- BaSrInNbO6 in F-43m: r2SCAN shear modulus μ 82 GPa, Young modulus 211 GPa
- LaPd2GeSb in P4/nmm: r2SCAN+rVV10 shear modulus μ 38 GPa, Young modulus 104 GPa
- Au3 K1 Sn3 in Pmmn: r2SCAN shear modulus μ 21 GPa, Young modulus 56 GPa
- Sr2Ca(PO4)2 in R-3m: r2SCAN shear modulus μ 51 GPa, Young modulus 131 GPa
- Cu1 Ga5 Se8 in C2: r2SCAN shear modulus μ 27 GPa, Young modulus 68 GPa
- Sc6Sn2O in P-3m1: r2SCAN+rVV10 shear modulus μ 51 GPa, Young modulus 129 GPa
- platinum monogermanide in P6_3/mmc: r2SCAN shear modulus μ 50 GPa, Young modulus 137 GPa
- TlBS2 in R-3m: r2SCAN+rVV10 shear modulus μ 14 GPa, Young modulus 37 GPa
- Be1 Br5 Y4 in C2/m: r2SCAN shear modulus μ 19 GPa, Young modulus 45 GPa
- Pt2 Se3 Tl1 in P-3m1: r2SCAN+rVV10 shear modulus μ 24 GPa, Young modulus 60 GPa
- Ba4 O12 Ti1 Zr3 in P4/mmm: r2SCAN shear modulus μ 104 GPa, Young modulus 258 GPa
- Ni1 Pd2 Te2 in Ibam: r2SCAN shear modulus μ 27 GPa, Young modulus 74 GPa
- Co1 K2 O7 V2 in P-42_1m: r2SCAN+U shear modulus μ 19 GPa, Young modulus 49 GPa
- N8 Sc5 Ti3 in R-3m: r2SCAN shear modulus μ 187 GPa, Young modulus 447 GPa
- Al2 Au1 Ti1 in P4/mmm: r2SCAN shear modulus μ 76 GPa, Young modulus 192 GPa
- Pt1 Ru2 Ta1 in P4/mmm: r2SCAN shear modulus μ 175 GPa, Young modulus 440 GPa
- Pd1 Pt8 in I4/mmm: r2SCAN shear modulus μ 60 GPa, Young modulus 167 GPa
- wolframite-type MgWO4 in P2/c: r2SCAN+rVV10 shear modulus μ 71 GPa, Young modulus 184 GPa
- Na1 Se6 Sn3 in C2/m: r2SCAN shear modulus μ 14 GPa, Young modulus 34 GPa
- Ba2MgTe3 in Pnma: r2SCAN+rVV10 shear modulus μ 18 GPa, Young modulus 46 GPa
- ordered Hg0.5Zn0.5S in I-42d: r2SCAN shear modulus μ 24 GPa, Young modulus 64 GPa
- Ni1 Os1 Sb6 in C2/m: r2SCAN+rVV10 shear modulus μ 61 GPa, Young modulus 152 GPa
- trititanium pentaoxide in C2/m: r2SCAN shear modulus μ 82 GPa, Young modulus 215 GPa
- InGaO2 in R-3m: r2SCAN shear modulus μ 83 GPa, Young modulus 211 GPa
- Na4Ti5O12 in C2/m: r2SCAN shear modulus μ 44 GPa, Young modulus 110 GPa
- tungsten hemicarbide in Pbcn: r2SCAN shear modulus μ 176 GPa, Young modulus 453 GPa; vs observed: W2C (phase not stated): Young's modulus = 427 GPa
- Pd5Au2Ga in I4/mmm: r2SCAN shear modulus μ 37 GPa, Young modulus 104 GPa
- Au2 Pd5 Sb1 in I4/mmm: r2SCAN shear modulus μ 39 GPa, Young modulus 107 GPa
- Al1 Co1 Fe6 in R3m: r2SCAN shear modulus μ 84 GPa, Young modulus 218 GPa
- Ca1 Pt1 Si1 in P2_13: r2SCAN shear modulus μ 24 GPa, Young modulus 65 GPa
- Ca1 Pd1 Si1 in P2_1/c: r2SCAN shear modulus μ 35 GPa, Young modulus 90 GPa
- C1 Ge1 Ti1 V1 in P-3m1: r2SCAN shear modulus μ 121 GPa, Young modulus 297 GPa